Simulation summary

Calculations on the (11-20) surface of MgSn4Te5 (R-3m) (4.4 Å film) with DFT-HSE06 yield a conduction band minimum below the vacuum level of 3.55 eV.
With r2SCAN+SOC, we obtain for Al substituting for B in YB6 (Pm-3m) (1 in 24) (remark: doubtful: it includes the strain energy of another functional's geometry) an energy of substitution of 3.69 eV.
Calculations on a Ru-for-Ta substitution (Ru$_{Ta}$) in 1T-TaS$_2$ (P$\bar{3}$m1, trigonal) (Ru doping level: 25%) with TM yield a density of electronic states g(E) within roughly 0.4 eV on either side of the Fermi level of 0.290 states/eV per atom.
With MACE-MPA-0 (machine-learned potential), we obtain for the tetragonal La$_4$Sn$_2$O (100) surface (I4/mmm, tetragonal) (d$_{slab}$ = 7.2 Å) a surface energy of 0.70 J m⁻².
With DFT-HSE06, we obtain for a neutral Al monovacancy (V$_{Al}$) (site 4 of 5) in monoclinic InAl$_5$As$_5$Sb (Cm, monoclinic) (36 atoms per supercell) (remark: doubtful) a net spin magnetic moment per cell of 0.500 Bohr magnetons and a maximum site-projected spin moment of 0.112 Bohr magnetons.
Calculations on monoclinic CuAg$_3$Hg$_2$Si$_2$Se$_4$Te$_4$ (C2, monoclinic) with DFT-r2SCAN yield a volume of 27.7 Å³ per atom.
Calculations on a neutral Gd monovacancy (V$_{Gd}$) in rhombohedral BaGdO$_3$ (R$\bar{3}$c, rhombohedral) (30 atoms per supercell) with DFT-PBEsol yield a mean outward NN displacement Δr around the defect of 0.122 Å and a maximum host-atom displacement of 0.470 Å.
With DFT-r2SCAN, we obtain for a neutral Ga antisite on the Pd site (Ga$_{Pd}$) in orthorhombic Sc$_2$Pd$_2$Ga (Immm, orthorhombic) (30 atoms per supercell) a density of electronic states g(E) within roughly 0.4 eV on either side of the Fermi level of 0.626 states/eV per atom.
Calculations on Ti2Ag5 (I4/mmm) with DFT-PBEsol yield a volume of 16.6 Å³ per atom.
Calculations on orthorhombic Ca$_3$PbH$_2$ (Cmcm, orthorhombic) with DFT-HSE06 (remark: doubtful: it includes the strain energy of another functional's geometry) yield a ΔE$_f$ of -0.66 eV atom⁻¹.
With r2SCAN+rVV10, we obtain for tetragonal Hf$_5$TiC$_6$ (P4/mmm, tetragonal) a density of electronic states g(E) within roughly 0.4 eV on either side of the Fermi level of 0.129 states/eV per atom.
Calculations on trigonal Au$_6$GeBi$_2$ (P$\bar{3}$m1, trigonal) with DFT (LDA) yield a density of electronic states g(E) within roughly 0.2 eV on either side of the Fermi level of 0.332 states/eV per atom.